formula  symmetry  case  method  remark  maximum zone-center phonon frequency (no LO-TO splitting) [1/cm]
NaTiAs  P4/nmm, No. 129  -  DFT-r2SCAN  without LO-TO splitting  301
CuAu-I ordered InGaAs2  P-4m2  -  DFT-PBEsol  without LO-TO splitting  242
nickel titanium  P4/mmm, No. 123  -  PET-OMat-S (machine-learned potential)  without LO-TO splitting  203
Sc2In3AlN6  Amm2, No. 38  -  PET-MAD-S 1.6 (machine-learned potential)  without LO-TO splitting  630
InGaAl2N4  P3m1, No. 156  -  MACE-MPA-0 (machine-learned potential)  without LO-TO splitting  782
Ga3Li  Pm-3m, No. 221  -1.6% biaxial strain in the (111) plane  DFT-PBE  without LO-TO splitting  315
cadmium metaarsenate  P-31m, No. 162  -1.5% biaxial strain in the (0001) plane  DFT-PBEsol  without LO-TO splitting  735
TaNb2C3  Immm, No. 71  -2% biaxial strain in the (001) plane  PET-OMAD-S (machine-learned potential)  without LO-TO splitting  643
In2GaSb2P  Cm, No. 8  -  PET-MAD-S 1.6 (machine-learned potential)  without LO-TO splitting  332
HfTi5N6  P-6m2  -  MACE-MPA-0 (machine-learned potential)  without LO-TO splitting  652
CaPbPt3O8  R3m, No. 160  -  SevenNet-0 (machine-learned potential)  without LO-TO splitting  549
HfTi3O8  Immm, No. 71  -  DFT-PBEsol  without LO-TO splitting  801
half-Heusler yttrium palladium bismuthide  -  -  DFT-PBE  without LO-TO splitting  152
Co4GeP  P-6m2, No. 187  -  SevenNet-0 (machine-learned potential)  without LO-TO splitting  295
chalcopyrite copper gallium telluride  I-42d, No. 122  -1.6% biaxial strain in the (001) plane  PET-OMAD-S (machine-learned potential)  without LO-TO splitting  208
MoSi2-type AlAu2  -  on the lattice of MnAu2  PET-OMat-S (machine-learned potential)  without LO-TO splitting  169
Mg2H2O3  -  sheet, +3% biaxial strain in its plane  PET-OMat-S+D3(BJ) (machine-learned potential)  without LO-TO splitting  3824
Sr2PbTiO6  P4/mmm  -  MACE-MPA-0 (machine-learned potential)  without LO-TO splitting  721
ScGa2AlO6  Cm, No. 8  -  MACE-MPA-0 (machine-learned potential)  without LO-TO splitting  702
GeHf2N4  I-42d, No. 122  -  PET-MAD-S 1.6 (machine-learned potential)  without LO-TO splitting  813
Ba2RuSnO6  P4/mmm, No. 123  -  MACE-MPA-0 (machine-learned potential)  without LO-TO splitting  615
In2AlNAs2  I-4m2, No. 119  -  PET-MAD-S 1.6 (machine-learned potential)  without LO-TO splitting  439
HfPtSe4  P2/m, No. 10  -  PET-OMat-S+D3(BJ) (machine-learned potential)  without LO-TO splitting  224
RuPtNi2Al8  C2, No. 5  -  PET-OMat-S (machine-learned potential)  without LO-TO splitting  383